formula & case & theory & remark & energy of the penetration transition state with respect to the free gas [eV] \\
\hline
one HF molecule on free-standing monolayer h-BN with a 16-atom hole (four rings, fused as in pyrene) whose 10 rim atoms each carry one H & the relaxed defect's two sides differ, and one is called the upper & RPBE-D3(0) on r²SCAN+rVV10 geometries & r2SCAN+rVV10 missed its lab check on the few such cases measured; partly strain, at r2SCAN+rVV10's lattice constant; only a gas that has settled in a well meets a barrier & -0.256 \\
one H2O molecule on free-standing graphene with a four-atom hole (one C and its three neighbours) & - & rev-vdW-DF2 on r²SCAN+rVV10 geometries & r2SCAN+rVV10 missed its lab check on the few such cases measured; partly strain, at r2SCAN+rVV10's lattice constant & 3.06 \\